Task: estimate the DD-PBE0 on HSE06 geometries result for the Sc<sub>Ga</sub>-Mn<sub>Ga</sub> associate in α-gallium mononitride (charge 0, spin 2, about Cs symmetry, nucleus: Sc with 4 N at 2.05 to 2.09 Å, part of the defect, 3.17 Å from the atom with the most spin) (remark: not checked against measurements).
Answer: quadrupole coupling eQVzz/h of ⁴⁵Sc -5.98 MHz